formula; case; theory; remark; result
a-InGaZnO4 (low density, 5.24 g/cc); "O atom (bonded to 1 In and 2 Ga; 2.81 Å from the defect) at an O vacancy holding one H (charge -1; as H on metal; the missing O was bonded to 2 Ga and 1 Zn; nearest metals Ga at 1.8 Å, Ga at 1.9 Å, Zn at 2.4 Å, Zn at 3.1 Å and Zn at 3.3 Å)"; LAK on r2SCAN geometries; "such values missed their lab check; a learned potential made the glass; metals trap two of the electrons, and in HSE06 such forms are almost never as stable as charge +1"; ¹⁷O quadrupole coupling constant (C_Q) 6.50 MHz
amorphous SiO2 with 4.1 OH per 100 Å² of surface; "reaction O-[C3H9Si]* + WF6 → O-WF5* + [C3H9Si]F at a full inhibitor layer of (dimethylamino)trimethylsilane (bound by SiMe3(NMe2) + H* → SiC3H9* + C2H7N; 2.8 per nm²), 1.45 nm² cell, gas at 10 Pa"; transition-state theory on rev-vdW-DF2//r2SCAN+rVV10; "not checked against measurements; one patch of a glass that a learned potential made; the slab has a lower form; with estimated vibrations"; "lg(r_net / s⁻¹) per site, competing pathways excluded, T = 250 °C -15.4; lg(r_net / s⁻¹) per site, competing pathways excluded, T = 400 °C -12.2; lg(r_net / s⁻¹) per site, competing pathways excluded, T = 550 °C -10.2"